{"compound": "a-Ga-Zn-O (cation ratio Ga:Zn = 1:1)", "system": "O atom (bonded to 2 Ga and 1 Zn at 1.84 to 2.03 Å), defect-free, melt-quenched sample 5", "method": "HSE06 on r²SCAN geometries", "remark": "such values missed their lab check; a learned potential made the glass", "quadrupole coupling C_Q of ¹⁷O [MHz]": 4.48}
{"compound": "amorphous In-Ga oxide (In:Ga = 1:2)", "system": "O atom (bonded to 2 In and 1 Ga; 2.76 Å from the defect) at an O vacancy (charge 0; the missing O was bonded to 1 In and 2 Ga; nearest metals Ga at 1.7 Å, In at 1.8 Å, Ga at 2.4 Å, Ga at 3.4 Å and Ga at 3.4 Å)", "method": "r2SCAN", "remark": "such values missed their lab check; a learned potential made the glass; it may ionize in a larger cell", "quadrupole coupling C_Q of ¹⁷O [MHz]": 4.53, "field-gradient asymmetry η": 0.57}
{"compound": "a-Ga-Zn-O (cation ratio Ga:Zn = 2:1)", "system": "O atom (bonded to 2 Ga and 1 Zn; 3.84 Å from the defect) at interstitial H (charge -1; as H on metal; nearest metals Ga at 1.5 Å, Ga at 2.5 Å, Ga at 2.8 Å, Ga at 3.0 Å and Ga at 3.1 Å)", "method": "LAK on r²SCAN geometries", "remark": "such values missed their lab check; a learned potential made the glass; usually not the lowest form at this charge", "quadrupole coupling C_Q of ¹⁷O [MHz]": 5.30}
{"compound": "a-In-Ga-O (cation ratio In:Ga = 1:5)", "system": "O atom (bonded to 1 In and 2 Ga; 3.92 Å from the defect) at an O vacancy holding one H (charge -1; as H on metal; the missing O was bonded to 1 In and 2 Ga; nearest metals Ga at 1.3 Å, Ga at 1.8 Å, In at 2.4 Å, Ga at 3.1 Å and Ga at 3.6 Å)", "method": "LAK on r²SCAN geometries", "remark": "such values missed their lab check; a learned potential made the glass; the structure isn't a minimum in HSE06; it may ionize in a larger cell; metals trap two of the electrons, and in HSE06 such forms are almost never as stable as charge +1", "quadrupole coupling C_Q of ¹⁷O [MHz]": 4.91}
{"compound": "amorphous Ga-Zn oxide (Ga:Zn = 5:1)", "system": "O atom (bonded to 2 Ga and 1 Zn at 1.89 to 1.94 Å), defect-free, quenched sample 6", "method": "r2SCAN", "remark": "such values missed their lab check; a learned potential made the glass", "quadrupole coupling C_Q of ¹⁷O [MHz]": 4.93, "field-gradient asymmetry η": 0.41}
{"compound": "a-Ga-Zn-O (cation ratio Ga:Zn = 1:2)", "system": "O atom (bonded to 2 Ga and 1 Zn; to 2 Ga and 2 Zn without the defect; 2.55 Å from the defect) at interstitial H (charge +1; as a hydroxyl; nearest metals Ga at 2.5 Å, Zn at 2.6 Å, Zn at 2.7 Å, Ga at 2.8 Å and Zn at 3.0 Å)", "method": "LAK on r²SCAN geometries", "remark": "such values missed their lab check; a learned potential made the glass; includes a lasting rearrangement of the glass", "quadrupole coupling C_Q of ¹⁷O [MHz]": 3.36}
{"compound": "amorphous oxide with a metal composition of In:Ga:Zn = 2:3:1", "system": "O atom (bonded to 1 In, 1 Ga and 1 Zn; 3.99 Å from the defect) at an O vacancy (charge +2; the missing O was bonded to 2 In and 1 Ga; nearest metals In at 1.7 Å, Ga at 2.1 Å, In at 2.5 Å, Ga at 2.8 Å and Zn at 3.0 Å)", "method": "r2SCAN", "remark": "such values missed their lab check; a learned potential made the glass; includes a lasting rearrangement of the glass", "quadrupole coupling C_Q of ¹⁷O [MHz]": -5.17, "field-gradient asymmetry η": 0.88}
{"compound": "a-In-Zn-O (cation ratio In:Zn = 1:2)", "system": "O atom (bonded to 2 In and 1 Zn; to 3 In and 1 Zn without the defect; 3.85 Å from the defect) at interstitial H (charge +1; as a hydroxyl; nearest metals Zn at 2.4 Å, Zn at 2.5 Å, Zn at 2.5 Å, In at 2.6 Å and Zn at 2.6 Å)", "method": "HSE06 on r²SCAN geometries", "remark": "such values missed their lab check; a learned potential made the glass; the sign means little, as η is near 1", "quadrupole coupling C_Q of ¹⁷O [MHz]": 2.29}